Simulation summary

Compound	System	Functional	Remark	Nuclear quadrupole coupling constant C_Q of ¹⁷O [MHz]
low-density a-InGaZnO4 model with ρ = 4.75 g·cm⁻³	O atom (bonded to 1 In, 1 Ga and 1 Zn; 3.74 Å from the defect) at an O vacancy (charge 0; the missing O was bonded to 1 In and 3 Zn; nearest metals Zn at 1.6 Å, In at 1.6 Å, Zn at 2.3 Å, Zn at 3.0 Å and Zn at 3.1 Å)	HSE06 on r2SCAN geometries	such values missed their lab check; a learned potential made the glass; includes a lasting rearrangement of the glass	5.07